{"compound": "rhombohedral ScInO", "space_group": "R-3m", "method": "r²SCAN", "Sc–O nearest-neighbor distance [Å]": 2.06, "smallest indium–indium separation d_min [Å]": 3.09}
{"compound": "orthorhombic CrIr", "space_group": "Pnma", "system": "193Ir Mössbauer spectrum", "method": "r²SCAN", "isomer shift (IS) at the Ir site relative to Ir metal [mm/s]": 1.06}
{"compound": "tetragonal ZrTi2Al4", "space_group": "I4/mmm", "method": "r²SCAN", "zirconium 4d occupation number per atom": 3.1, "band center ε_4d − EF of occupied Zr states [eV]": -1.53, "titanium 3d occupation number per atom": 3.0, "band center ε_3d − EF of occupied Ti states [eV]": -1.38, "aluminum 3p occupation number per atom": 2.4, "band center ε_3p − EF of occupied Al states [eV]": -2.80}
{"compound": "orthorhombic Ca3NiSn4", "space_group": "Pmmn", "method": "r²SCAN", "DOS at the Fermi level [per eV per atom]": 0.52}
{"compound": "monoclinic Sr5Cr2N6", "space_group": "C2/c", "method": "r²SCAN", "∂Eg/∂p [meV/GPa]": -18.7, "calculated V(dE_g/dV) [eV]": 1.58, "calculated hydrostatic deformation potential of the lowest direct gap (dE/d ln V) [eV]": 1.58, "logarithmic derivative of the magnetic moment with respect to volume": 1.31, "bulk modulus B [GPa]": 84.7}
{"compound": "BaZn2In", "space_group": "R3m", "method": "r²SCAN", "⟨q_Bader⟩(Ba) [e]": 1.18, "⟨q_Bader⟩(Zn) [e]": -0.38, "⟨q_Bader⟩(In) [e]": -0.42}
{"compound": "trigonal BiScWO6", "space_group": "P-31c", "method": "r²SCAN", "shear modulus G [GPa]": 66.8, "Young modulus [GPa]": 173, "Poisson's ratio (μ)": 0.30, "ρ_calc [g/cc]": 7.41, "bulk modulus B [GPa]": 135, "universal elastic anisotropy index": 0.60}
{"compound": "Y2Ir4ZnGe3", "space_group": "P-4m2", "method": "r²SCAN", "shear modulus G [GPa]": 40.5, "Young modulus [GPa]": 113, "Poisson's ratio (μ)": 0.39, "ρ_calc [g/cc]": 11.6, "bulk modulus B [GPa]": 171, "universal elastic anisotropy index": 0.37}